First-principles data

With TPSS, we obtain for wurtzite SiC an onset of strong absorption (10 per μm) of 4.803 eV, a reflectance at 589 nm of 22.12 %, a refractive index at 589 nm of 2.776, an extinction coefficient at 589 nm of 0.000, a refractive index at 193 nm of 3.728 and an extinction coefficient at 193 nm of 2.182. In the lab, SiC (P63mc) shows a refractive index of 2.6686 (2H, at 500 nm).
With MACE-MPA-0 (machine-learned potential), we obtain for the Mn_W defect (site 1 of 2) in W3Mo3Al2 (No. 25) (1/12 substitution) a substitution energy of 0.5 eV.
With PET-OMat-S (machine-learned potential), we obtain for TaMnRuGa (110) (No. 216) (4.3 Å thin film) a surface energy of 2.0 J/m².
Calculations on Ni3P (001) (No. 63) (6.6 Å thin film) with r2SCAN meta-GGA yield a density of states within about 0.2 eV of the Fermi level of 0.682 states/eV per atom.
Calculations on BaSb2Al2O7 (No. 155) with HSE06 hybrid DFT yield a volume of 17 Å³ per atom.
Calculations on La3Ti2N6 (101) (No. 139) (7.7 Å thin film) with HSE06 hybrid DFT (remark: doubtful: it includes the strain energy of another functional's geometry) yield a surface energy of 1.2 J/m².
Calculations on the S_At defect (site 3 of 3) in TaAt4 (No. 12) (1/24 substitution) with HSE06+D3(BJ) (remark: doubtful: it includes the strain energy of another functional's geometry) yield a substitution energy of 0.4 eV.
Calculations on a neutral O interstitial in YAgPd6O8 (Pm-3) (32-atom cell, from the pure elements) with optB88-vdW (remark: doubtful: it includes the strain energy of another functional's geometry) yield a formation energy of 2.3 eV.
Calculations on the neutral Va_V defect in ScVO3 (No. 62) (40-atom supercell, elemental reference states) with DFT (PBEsol) yield a formation energy of 1.8 eV.
With HSE06 hybrid DFT, we obtain for TaRuCu2 (100) (No. 139) (5.4 Å thin film) a density of states within about 0.2 eV of the Fermi level of 0.510 states/eV per atom.
With HSE06 hybrid DFT, we obtain for the neutral Ir_i defect in Mg4La2IrCu (No. 38) (cell size N_atoms = 24) a density of states within about 0.4 eV of the Fermi level of 0.450 states/eV per atom.
Calculations on AuBiO2 (C2/m) with DD-RSH-CAM yield a calculated widest gap near the Fermi level of 2.491 eV and a calculated gap between filled and empty levels of 2.491 eV.